DFT results

Task: estimate the transition-state theory on optB88-vdW//r2SCAN+rVV10 result for the reaction Mo(CO)6 → Mo(CO)5* + CO* at a full inhibitor layer of benzenethiol (bound by PhSH → C6H5S* + ½ H2; 2.8 per nm²) on clean TiN(100) surface (1.78 nm² supercell, gas pressure 10 Pa) (remark: not checked against measurements; from a constrained structure, not a true saddle; its electronic state is in doubt; the inhibitors move aside, over an unknown barrier; the product can fall back, so it assumes a further step that takes 1 s; with estimated vibrations).
Answer: log10 of the net rate per site in s⁻¹, ignoring competing reactions (150 °C) -16.1, log10 of the net rate per site in s⁻¹, ignoring competing reactions (250 °C) -16.1 and log10 of the net rate per site in s⁻¹, ignoring competing reactions (350 °C) -16.0

Task: estimate the r2SCAN+rVV10 result for the reaction [C6H6N]* + WOCl4 → Cl* + [C6H6N]WOCl3 at a full inhibitor layer of aniline (bound by aniline + OH* → C6H6N* + H2O; 4.5 per nm²), less one molecule per cell, on a-Al2O3 slab with 7.2 surface OH per nm² (1.11 nm² of surface per supercell) (remark: not checked against measurements; from a constrained structure, not a true saddle; one patch of a glass that a learned potential made; the slab has a lower form).
Answer: transition-state energy (relative to the separated reactants) 0.24 eV and activation barrier (from the adsorbed state) 0.99 eV

Q: What does rev-vdW-DF2//r2SCAN+rVV10 give for the reaction [C6H12BO2]* + HfCl4 → Cl* + [C6H12BO2]HfCl3* at a full inhibitor layer of pinacolborane (bound by HBpin → BC6H12O2* + ½ H2; 2.7 per nm²) on clean Cu(111) surface (1.48 nm² of surface per supercell) (remark: not checked against measurements; the top may be a constrained point on the way into the layer)?
A: The transition-state energy (relative to the separated reactants) is 1.62 eV.

Q: What does HSE06-D3(BJ)//r2SCAN+rVV10 give for trimethylindium adsorbed on a full inhibitor layer of (dimethylamino)trimethylsilane (bound by SiMe3(NMe2) + H* → SiC3H9* + C2H7N; 2.5 per nm²), less one molecule per cell, on a-HfO2 slab with 6.7 surface OH per nm² (1.19 nm² of surface per supercell) (remark: not checked against measurements; one patch of a glass that a learned potential made)?
A: The molecular adsorption energy (negative if bound) is -1.36 eV.